ZrO<sub>2</sub>(-111) (monoclinic, fluorinated surface, 18.0 F/nm²), reaction ZrBr* + F* + SiBr4(g) → ZrBr2* + SiFBr3(g) at a top Zr atom (originally bonded to 6 F; already out on the surface, 6.4 Å from its lattice site), reconstructed surface, 1.33 nm² cell / ωB97M-V//r²SCAN+rVV10 (remark: not checked against measurements; the surface has many rebuilt forms, and lower ones may exist; the surface is metastable, as it has a lower form) / ligand-uptake reaction energy: -0.27 eV